DFT results

We ran WC on copper germanium telluride (Cu2GeTe3) (Imm2) (at a pressure of 2 GPa) and found that its N(E) within ~0.2 eV of E_F is 0.177 states/eV per atom. When La2AgPb (Fm-3m) is calculated with r2SCAN, the N(E) within ~0.2 eV of E_F is 1.038 states/eV per atom, the Fermi velocity averaged over the Fermi surface is 2.283 10⁵ m/s, the G_Hill is 14.92 GPa, the Hill-averaged Young's modulus is 40.95 GPa, the single-crystal elastic constant C11 is 66.16 GPa and the single-crystal elastic constant C12 is 47.07 GPa.